Simulation summary

* In$_{2}$GaAlP$_{4}$ in Cm, -3.6% biaxial strain parallel to (100), zero out-of-plane strain: M06 computed direct band gap 2.559 eV
* Zr2S3Se in Pm: vdW-DF-cx computed direct band gap 0.744 eV
* ZrGe$_{2}$O$_{6}$ in P-31m: HISS+SOC computed direct band gap 6.440 eV
* zinc-blende Si$_{0.5}$Ge$_{0.5}$ in F-43m, uniaxial [110] strain of +2.25%: HSE06 computed direct band gap 2.182 eV, energy relative to the unstrained structure 5.155 meV per atom, longitudinal stress in uniaxial tension (+) or compression (−) 3.394 GPa
* Ruddlesden–Popper Sr$_{3}$Ti$_{2}$O$_{7}$, -0.8% equibiaxial strain in (001): revM06 computed direct band gap 5.769 eV
* CdZn$_{3}$Se$_{3}$Te in Cm, uniaxial [001] strain of +3%: LDA (remark: doubtful: the gap is so narrow that the bands may be crossed or inverted) computed direct band gap 0.138 eV
* In2Ga2S5Se in C2, -4.5% uniaxial strain along [100]: HSE06 computed direct band gap 1.147 eV, energy relative to the unstrained structure 12.61 meV per atom, longitudinal stress in uniaxial tension (+) or compression (−) -4.517 GPa
* Ag$_{4}$S$_{3}$O$_{3}$ in P1, -2% equibiaxial strain in (100): r2SCANh (remark: doubtful) computed direct band gap 0.883 eV
* Mg$_{2}$Cd$_{3}$S$_{4}$Se in R3m: TASK computed direct band gap 2.748 eV
* NaBrF$_{2}$ in P6$_{3}$/mmc, under 16 GPa: r2SCAN computed direct band gap 0.954 eV
* Al$_{6}$P$_{3}$As$_{2}$Sb in P3m1, using the Ga$_{6}$P$_{3}$As$_{2}$Sb cell parameters: HSE06 computed direct band gap 1.162 eV
* KLiGeF$_{6}$ in P312: HSE06 computed direct band gap 8.914 eV
* ordered Sc$_{0.5}$Al$_{0.5}$N in R3m, uniaxial [0001] strain of +2%: HSE06 computed direct band gap 4.460 eV
* rubidium bisulfide (RbHS) in Cmcm, at 3 GPa, starting from the Cmcm structure: HSE06 computed direct band gap 4.455 eV
* AuAlS$_{2}$ in Ibam: HSE06+D3(BJ) computed direct band gap 2.476 eV, hole eff. mass (directional harmonic avg.) 0.286 mₑ
* Na$_{2}$Mg$_{2}$AsSb in P4mm: N12 computed direct band gap 0.467 eV